DFT results

Calculations on ZnGe2SnO5 (P3m1) with LDA+U yield a computed E_gap of 0.00 eV.
Calculations on SnF2 (P41212) (P41212 starting geometry) with GLLB-SC yield a computed E_gap of 5.26 eV.
With DFT-PBE, we obtain for LaMgSi (I41md) a computed E_gap of 0.00 eV.
With rSCAN, we obtain for ordered AlAs0.5Sb0.5 (R3m) ([1-100]–[0001] shear strain: +1.5%) a computed E_gap of 0.95 eV.